Computed values

BEEF-vdW predicts that intermetallic Ta₈CoNi₃Al₁₂ (R3̄m) has a formation energy per atom of -0.46 eV per atom.

WC gives intermetallic YTiCu₃Pd₃ (Pm) (remark: doubtful: it includes the strain energy of another functional's geometry) a formation energy per atom of -0.42 eV per atom.